Simulation summary

| Compound | Symmetry | Method | Result |
|---|---|---|---|
| LaMg3Ag2 | P6/mmm | DFT-r2SCAN | average volume per atom 23.1 Å3/atom |
| ZrCoSi | Imm2 | DFT-r2SCAN | mass per unit volume 6.58 g cm⁻³; energy above the lowest-energy combination of other phases 124 meV per atom; cohesive energy per atom 5.72 eV atom⁻¹; total density of states (TDOS) at EF 0.70 per eV per atom |